LDA gives a nanosheet of Ga1 In3 Te4 (uniaxially strained by -0.75% along a shortest lattice vector) a conduction-band effective mass of 0.15 mₑ.
HSE06 gives tetragonal Al2 Ge1 Se1 [I-42d, #122] (pressurized to 4 GPa) a theoretical VBM–CBM gap of 1.7 eV.
PBEsol+DMFT gives tetragonal Al4 Co5 Ni1 Ti2 [I4/mmm, #139] (+0.5% [001] uniaxial strain) a theoretical VBM–CBM gap of 0.0 eV.
HSE06+BSE gives orthorhombic CCl2F2 (dichlorodifluoromethane) [Fdd2, #43] (pressurized to 2 GPa) (remark: doubtful: the result may have an error that comes from the set-up or the analysis) an energy of the first bright exciton of 5.074 eV.
GLLB-SC gives rhombohedral CO2 (carbon dioxide) [R-3m, #166] a theoretical VBM–CBM gap of 11.4 eV.
PBEsol predicts that TiIrCoRu [F-43m] (remark: without LO-TO splitting) has a highest optical phonon frequency at Γ of 207 cm⁻¹.
DD-RSH-CAM gives Ta2SnO6 [C2/c] (-4.5% biaxial strain in the (010) plane) a theoretical VBM–CBM gap of 3.2 eV.
PET-OMAD-S (machine-learned potential) gives rhombohedral Cd4 S1 Sn1 Te4 [R-3m, #166] a C44 of 28.27 GPa, a ν_H of 0.317, a polycrystalline longitudinal sound velocity of 3.467 km/s, a polycrystalline transverse sound velocity of 1.793 km/s and a Θ_D (elastic) of 201.6 K.